Simulation summary

* CHNH* on Mo(111): RPBE//rev-vdW-DF2 (remark: the same calculation in rev-vdW-DF2 missed its lab check) formation energy referenced to gas-phase CH4, NH3 and H2 1.48 eV
* Al(acac) adsorbed on Al/Ir-terminated IrAl(110), acac: acetylacetonate: RPBE//rev-vdW-DF2 (remark: the same calculation in rev-vdW-DF2 missed its lab check) formation energy taking Al(s), CH4(g), H2O(g) and H2(g) as the reference states 3.20 eV
* oxygen interstitial (O_i) in a-In-Ga-Zn-O with In:Ga:Zn = 4:1:1, site average, E_F at the conduction-band edge, referenced to ½O2: r2SCAN meta-GGA (remark: a learned potential made the glass; not checked against measurements, and a related check on crystals missed) charged-state formation energy (q = 0) 0.59 eV, charged-state formation energy (q = -2) -0.51 eV
* Al(Me-amd) adsorbed on Ni(111), Me-amd: N,N'-dimethylacetamidinate: r²SCAN+rVV10//rev-vdW-DF2 (remark: the same calculation in rev-vdW-DF2 missed its lab check) formation energy taking Al(s), CH4(g), NH3(g) and H2(g) as the reference states 2.37 eV
* CC(O)O* on Ru(0001): optB88-vdW//rev-vdW-DF2 (remark: the same calculation in rev-vdW-DF2 missed its lab check) formation energy referenced to gas-phase CH4, H2O and H2 2.86 eV
* SiH3SiH2SiH2 adsorbed on Si-terminated tetragonal MoSi2(112) precovered with 12.1 O per nm², 1.24 nm² cell: optB88-vdW//rev-vdW-DF2 (remark: the same calculation in rev-vdW-DF2 missed its lab check on clean surfaces; the surface itself rearranges; the layer has a lower arrangement that the search missed; may include a further rebuilding of the surface) formation energy referenced to gas-phase SiH4 and H2 -0.62 eV, weakening of adsorption relative to the clean surface (positive if weaker) 0.44 eV
* NH2 adsorbed on Rh(111) with a precoverage of 7.9 NH nm⁻², periodic surface cell of 1.01 square nanometres: optB88-vdW//rev-vdW-DF2 (remark: the same calculation in rev-vdW-DF2 missed its lab check on clean surfaces; the layer rearranges into a higher form than its reference, and a lower one may exist) formation energy referenced to gas-phase NH3 and H2 0.56 eV, weakening of adsorption relative to the clean surface (positive if weaker) 1.04 eV
* adsorption system SiHOC(CH3)(CHC(CH3)(O)) on iridium (111): RPBE//rev-vdW-DF2 (remark: the same calculation in rev-vdW-DF2 missed its lab check) energy of formation from CH4(g), H2O(g), SiH4(g) and H2(g) 4.78 eV
* O vacancy near the amorphous Al2O3/amorphous InGa3Zn2O8 interface, site with 1 Al, 1 Ga and 1 Zn neighbors in amorphous InGa3Zn2O8, 0.3 Å away from interface 1, electron chemical potential at the a-InGa3Zn2O8 VBM, with respect to O2 molecules: HISS (remark: one site in one model; not converged with the cell's size; not checked against measurements) ΔH_f (q = +1) 0.92 eV
* adsorbed CHCHCHC on Si-terminated C54-TiSi2(111): optB88-vdW//rev-vdW-DF2 (remark: the same calculation in rev-vdW-DF2 missed its lab check; the surface itself rearranges) formation energy referenced to gas-phase CH4 and H2 4.59 eV
* (O2)_i in amorphous In–Ga–Zn–O (In:Ga:Zn = 2:1:2), cavity-adjacent site, triplet η¹-O2 when q = 0, terminal O not metal-coordinated, bound O at r(Zn–O) = 2.32 Å, E_C − E_F = 0, relative to O2(g): HSE06 (relaxed in HSE06) (remark: a learned potential made the glass; not checked against measurements, and a related check on crystals missed; without dispersion; one site in one model) charged-state formation energy (q = 0) 1.40 eV, charged-state formation energy (q = -2) 0.07 eV
* CH3C(N)NC(CH2)CO* on Cu(111): optB88-vdW//rev-vdW-DF2 (remark: the same calculation in rev-vdW-DF2 missed its lab check) energy of formation from CH4(g), H2O(g), NH3(g) and H2(g) 8.05 eV
* CH2CH2OH* on W(110): RPBE//rev-vdW-DF2 (remark: the same calculation in rev-vdW-DF2 missed its lab check) formation energy referenced to gas-phase CH4, H2O and H2 2.03 eV
* H2O/2OH defect from one additional water molecule in reduced-density a-InGaZnO4 (4.75 g/cm³), at a site beside a void where it rests at charge 0 as two hydroxyls, with O bonded to Ga at 1.89 Å, Ga at 2.19 Å, and O bonded to Zn at 1.88 Å, In at 2.20 Å, Fermi level at the conduction band minimum, against water vapour: r2SCAN meta-GGA (remark: a learned potential made the glass; not checked against measurements, and a related check on crystals missed; without dispersion; one site in one model; includes a lasting rearrangement of the glass) charged-state formation energy (q = 0) -1.48 eV
* F occupying the oxygen site in a-Ga2O3, O site, d(Ga–O) = 1.83, 1.90, 1.93 Å in the defect-free cell, E_F = E_CBM, chemical potentials from ½F2 and ½O2: HSE06 hybrid DFT (remark: a learned potential made the glass; not checked against measurements; one site in one model) charged-state formation energy (q = +1) 0.60 eV
* interstitial H in amorphous In-Zn oxide (In:Zn = 2:1), mean over 4 sites with 2 In around the hydroxyl's O, Fermi level at the conduction band minimum, against ½H2: HSE06 hybrid DFT (remark: a learned potential made the glass; not checked against measurements) charged-state formation energy (q = +1) -1.46 eV